PBEsol run on OH-terminated amorphous SiO2 (4.1 OH nm⁻²), band of the antisymmetric C-H stretch of CH3 bonded to Si (4 modes per cell) at the reacting site after the step O-H* + SiMe3(NEt2) → O-SiMe2(NEt2)* + CH4, 1.5 nm² surface cell (remark: not checked against measurements; one small patch, and a learned potential made the glass; the product may have lower forms; rough, from few k-points) finished: IR band intensity per simulation cell (sum over both field directions parallel to the surface) = 100 km/mol